Calculated properties

Compound  Space group  Method  Result
ScNiP  #11  r2SCAN  intraband plasma frequency 1.33 eV; root-mean-square Fermi velocity 2.21 ×10⁵ m/s; bulk resistivity × electron mean free path 66.3 ×10⁻¹⁶ Ω m²; lowest Drude plasma frequency 0.96 eV; largest principal value of ωp 1.64 eV; resistivity–mean free path product along the best axis 42.4 ×10⁻¹⁶ Ω m²
Ca2Zn5In  Cmcm  r2SCAN  intraband plasma frequency 4.11 eV; root-mean-square Fermi velocity 5.08 ×10⁵ m/s; bulk resistivity × electron mean free path 16.4 ×10⁻¹⁶ Ω m²; lowest Drude plasma frequency 3.05 eV; largest principal value of ωp 4.97 eV; resistivity–mean free path product along the best axis 12.0 ×10⁻¹⁶ Ω m²
type-II clathrate Na3Si17  -  r2SCAN  intraband plasma frequency 2.73 eV; root-mean-square Fermi velocity 4.55 ×10⁵ m/s; bulk resistivity × electron mean free path 32.0 ×10⁻¹⁶ Ω m²
rock salt YSe  -  r2SCAN  intraband plasma frequency 6.52 eV; root-mean-square Fermi velocity 8.77 ×10⁵ m/s; bulk resistivity × electron mean free path 10.7 ×10⁻¹⁶ Ω m²
CuSi  #71  r2SCAN  intraband plasma frequency 6.49 eV; root-mean-square Fermi velocity 9.65 ×10⁵ m/s; bulk resistivity × electron mean free path 12.0 ×10⁻¹⁶ Ω m²; lowest Drude plasma frequency 6.28 eV; largest principal value of ωp 6.60 eV; resistivity–mean free path product along the best axis 10.9 ×10⁻¹⁶ Ω m²
Y4AgGa3  P4/mmm  r2SCAN  intraband plasma frequency 3.07 eV; root-mean-square Fermi velocity 4.01 ×10⁵ m/s; bulk resistivity × electron mean free path 23.8 ×10⁻¹⁶ Ω m²; lowest Drude plasma frequency 2.94 eV; largest principal value of ωp 3.31 eV; resistivity–mean free path product along the best axis 21.0 ×10⁻¹⁶ Ω m²
ScHfZr4  #71  r2SCAN  intraband plasma frequency 3.10 eV; root-mean-square Fermi velocity 4.18 ×10⁵ m/s; bulk resistivity × electron mean free path 23.8 ×10⁻¹⁶ Ω m²; lowest Drude plasma frequency 2.09 eV; largest principal value of ωp 4.44 eV; resistivity–mean free path product along the best axis 13.6 ×10⁻¹⁶ Ω m²
Cu3Rh3S8  #166  r2SCAN  intraband plasma frequency 1.61 eV; root-mean-square Fermi velocity 1.30 ×10⁵ m/s; bulk resistivity × electron mean free path 28.1 ×10⁻¹⁶ Ω m²; lowest Drude plasma frequency 1.21 eV; largest principal value of ωp 1.78 eV; resistivity–mean free path product along the best axis 23.4 ×10⁻¹⁶ Ω m²